Calculated properties

Q: What does HSE06-D3(BJ)//r2SCAN+rVV10 give for the etch step H(g) → H (on its neighbour O), with none of the surface's bonds parted (the first reaction of H• near the Si-O back bond of (*O)2(*S)SiF; S in place of one of the site's O neighbours) on α-cristobalite SiO2(101) with 4.9 ≡Si-OH per nm² (one OH per surface Si bearing it) (1.63 nm² slab cell) (remark: not checked against measurements)?
A: The pre-reaction adsorption energy, negative for a bound state is -0.04 eV and the reaction energy relative to the separated reactants is 0.82 eV.

Q: What does hybrid DFT (HSE06) give for a vacancy of Si in ZrSiO4 (I41/amd) (charge -1, spin 1/2, about C1 symmetry, nucleus: Zr with 8 O at 2.10 to 2.28 Å, 3.1 Å from the atom with the most spin) (remark: the state is in doubt; the isotropic part is numerically unsure by about 3 MHz; the isotropic part lacks core polarization)?
A: The isotropic component of the ⁹¹Zr hyperfine tensor is 3.31 MHz.

Q: What does detailed balance with unit sticking on optB88-vdW//rev-vdW-DF2 give for SiH2F2 on δ-Ni2Si(100), Ni-terminated, in the b < a < c axis setting (remark: the same calculation in rev-vdW-DF2 missed its lab check on binding energies)?
A: The common logarithm of the desorption rate coefficient k_des in s⁻¹ at 200 °C is -0.4, the common logarithm of the desorption rate coefficient k_des in s⁻¹ at 300 °C is 2.6 and the common logarithm of the desorption rate coefficient k_des in s⁻¹ at 400 °C is 4.6.

Q: What does r2SCAN+rVV10 on rev-vdW-DF2 geometries give for an ordered monolayer of the phosphonic acid C18H39O3P (R-PO(OH)2 → RPO3H* + ½ H2, R = octadecyl) on bare Cu(111) (5.21 molecules per nm², 2 per cell) (remark: not checked against measurements)?
A: The average reaction energy per adsorbate (uncoated surface and gas as reference, negative = favourable) is -3.12 eV and the work function of the bare surface is 4.95 eV.

Q: What does ωB97M-V//ωB97X-D3(BJ) give for the gas-phase dissociation BMe2I⁻ → BMe2 + I⁻ (remark: not checked against measurements; the ion is at best metastable)?
A: The dissociation energy D_0 is 0.71 eV.

Q: What does ωB97M-V//ωB97X-D3(BJ) give for the gas-phase dissociative ionization e⁻ + ZrH2F2 → ZrH2F⁺ + F + 2 e⁻ (remark: not checked against measurements)?
A: The thermodynamic energy threshold E_thr at 0 K is 14.41 eV.

Q: What does DFT (LDA) give for layered hexagonal (held flat) AlN with Mg on 8.33% of the cation sites and Hf on 8.33% of the cation sites (stress-free, one quasi-random Al40Mg4Hf4N48 cell) (remark: not checked against measurements)?
A: The a lattice parameter is 3.332 Å and the lattice constant c is 4.182 Å.

Task: estimate the DLPNO-CCSD(T)/CBS//B3LYP-D4 plus ωB97M-V/SMD solvation with no outer waters result for the aqueous-phase displacement of H2O from the [Zn(H2O)6]²⁺ ion by Cl⁻ to form [ZnCl(H2O)5]⁺ (remark: the same calculation in ωB97M-V/SMD missed its lab check; the method's mean absolute error on like measurements is 9.5 log units).
Answer: log10 of the stability constant at 25 °C 9.1

Q: What does hybrid DFT (HSE06) give for a vacancy on the oxygen sublattice (V_O) in monoclinic ZrO2 (at the O site with 4 Zr neighbors (average distance 2.21 Å), spin moment 0 μB in the 0 charge state and 1 μB in the -1 charge state) (remark: such energies were too low in their lab check)?
A: The vertical defect-to-conduction-band transition energy, initial charge -1 is 0.99 eV.

Q: What does DFT (r2SCAN) give for an O atom (bonded to 1 In and 2 Ga; 3.06 Å from the defect) at an O vacancy (charge +2; the missing O was bonded to 1 Ga and 2 Zn; nearest metals Zn at 2.3 Å, Ga at 2.3 Å, Ga at 3.0 Å, Zn at 3.2 Å and Ga at 3.8 Å) in InGaZnO4 (amorphous, low density, 5.53 g/cm³) (remark: such values missed their lab check; a learned potential made the glass; includes a lasting rearrangement of the glass)?
A: The ¹⁷O C_Q is 5.32 MHz and the electric-field-gradient (EFG) asymmetry η is 0.38.

Q: What does ωB97X-D3(BJ) give for gaseous SnF4(OMe2) (name: (dimethyl ether)tetrafluorotin)?
A: The Sn(center)–F(ligand) distance is 1.905 Å, the Sn–O interatomic distance is 2.234 Å, the narrowest F–Sn–F angle is 98 degrees, the largest F–Sn–F bond angle is 120 degrees, the minimum bond angle θ(F–Sn–O) is 81 degrees and the maximum F-Sn-O angle is 180 degrees.

Task: estimate the B2GP-PLYP-D3(BJ)//ωB97X-D3(BJ) result for the gas-phase ion-pair dissociation e⁻ + RuI(CO)2 → Ru(CO)2⁺ + I⁻ + e⁻ (remark: not checked against measurements).
Answer: thermodynamic energy threshold E_thr at 0 K 7.58 eV